DFT results

Calculations on the (010) surface of BaNi2Si in Pmmn (ending in Ni over BaSi) with DFT (r2SCAN) yield an outward shift δz of outer Ni atoms with respect to mid-slab of -0.24 Å.

Calculations on tetragonal AlMg4Y5(001) in P4/mmm (terminated by Mg over Y, Mg, Y and Mg) with DFT (r2SCAN) yield a work function of 3.5 eV.

With hybrid DFT (HSE06), we obtain for Cu_Sc in orthorhombic CuS3ScSr in Cmcm (remark: further charges may be stable) a (1-/2-) CTL above the VBM of 0.66 eV and a (1-/2-) CTL below the CBM of 1.23 eV.

With r2SCAN+rVV10, we obtain for the (011) surface of SrGa2Se4 in Cccm (ending in 2 Se over Ga, from the bulk band edges) an electron affinity (EA) of 4.1 eV.